{"compound": "one O2 molecule on suspended graphene with a pore of one removed hexagon (six atoms)", "method": "HSE06-D3(BJ) on r2SCAN+rVV10 geometries", "remark": "r2SCAN+rVV10 missed its lab check on the few such cases measured; one such state, which may not be the lowest", "energy relative to the free gas (dissociated and chemisorbed) [eV]": -9.30}